{"formula": "2H-CdI2", "sg": "P-3m1", "case": "sheet, 4 layers", "xc": "r2SCAN", "ionization energy [eV]": 6.6}
{"formula": "(11-20) SSn5Te4 surface", "sg": "R-3m, rhombohedral", "case": "4.4 Å film", "xc": "r2SCAN", "ionization energy [eV]": 4.8}
{"formula": "Rb2NaCrF6", "sg": "Fm-3m", "case": "(110) surface, 5.9 Å film", "xc": "r²SCAN+rVV10", "ionization energy [eV]": 5.2}
{"formula": "Lu2O3", "sg": "R-3c", "case": "(0001) surface, 9.8 Å film", "xc": "r²SCAN+SOC", "ionization energy [eV]": 3.2}
{"formula": "(100) copper germanium selenide surface", "sg": "Cmc2_1, orthorhombic", "case": "11.7 Å film", "xc": "r2SCAN", "ionization energy [eV]": 4.8}
{"formula": "(110) half-Heusler RuSbV surface", "case": "10.6 Å film", "xc": "HSE06", "ionization energy [eV]": 4.6}
{"formula": "zirconium diiodide", "case": "free-standing 2D crystal", "xc": "r²SCAN+D3(BJ)-ATM", "ionization energy [eV]": 4.3}
{"formula": "thallium tantalum selenide TlTaSe3", "sg": "Pnma, orthorhombic", "case": "(010) facet, 5.4 Å film", "xc": "PBEsol", "ionization energy [eV]": 5.8}
{"formula": "rubidium strontium antimonide RbSrSb", "sg": "P4/nmm, tetragonal", "case": "(100) facet, 11.2 Å film", "xc": "PBEsol", "ionization energy [eV]": 3.0}
{"formula": "potassium calcium tin sulfide K2CaSn2S4", "sg": "C2/m, monoclinic", "case": "(100) facet, 6.5 Å film", "xc": "PBEsol", "ionization energy [eV]": 4.2}
{"formula": "hafnium disulfide", "sg": "R-3m, rhombohedral", "case": "free-standing 2D crystal, 2 layers", "xc": "r²SCAN+D3(BJ)", "ionization energy [eV]": 6.7}
{"formula": "(001) strontium orthosilicate surface", "sg": "Fddd, orthorhombic", "case": "16.1 Å film", "xc": "HSE06", "ionization energy [eV]": 6.8}
{"formula": "Rb2NaIrBr6", "sg": "P-3m1", "case": "(10-10) surface, 6.4 Å film", "xc": "PBEsol", "ionization energy [eV]": 4.8}
{"formula": "WMo2S6", "sg": "Cm", "case": "sheet, 2 layers", "xc": "HSE06+D3(BJ)", "remark": "doubtful", "ionization energy [eV]": 5.9}
{"formula": "magnesium lanthanum phosphide MgLa2P2", "sg": "P4/mbm, tetragonal", "case": "(101) facet, 10.6 Å film", "xc": "OFR2", "ionization energy [eV]": 3.0}
{"formula": "Cs3GaF6", "sg": "R-3", "case": "(11-20) surface, 6.7 Å film", "xc": "HSE06", "ionization energy [eV]": 7.9}
{"formula": "LiTl2TiCl6", "sg": "R-3", "case": "(10-10) surface, 4.0 Å film", "xc": "PBEsol", "remark": "doubtful: the smearing may have much effect on the result", "ionization energy [eV]": 4.0}
{"formula": "AsGeSe", "sg": "C2/m, monoclinic", "case": "free-standing 2D crystal, 2 layers", "xc": "HISS", "ionization energy [eV]": 5.4}
{"formula": "CsKO", "sg": "C2/m", "case": "(001) surface, 20.3 Å film", "xc": "HSE06", "ionization energy [eV]": 2.4}
{"formula": "francium lutetium sulfide FrLuS2", "case": "slab model of the (11-20) surface, about 8 Å thick (on the ordered crystal's own axes)", "xc": "SG4", "ionization energy [eV]": 4.0}
{"formula": "titanium iron platinum antimonide Ti2FePtSb2", "sg": "I-42d, tetragonal", "case": "(110) facet, 4.3 Å film", "xc": "LDA", "ionization energy [eV]": 4.2}
{"formula": "InGa5N6", "sg": "C2", "case": "(100) surface, 14.6 Å film", "xc": "PBEsol", "ionization energy [eV]": 5.8}
{"formula": "(11-20) WZ aluminum arsenide surface", "case": "18.0 Å film", "xc": "PBEsol", "ionization energy [eV]": 5.3, "experiment": "AlAs (F-43m): ionisation energy = 6 eV"}
{"formula": "BaPb4Se5", "sg": "Immm", "case": "(010) surface, 6.2 Å film", "xc": "HSE06", "ionization energy [eV]": 4.5}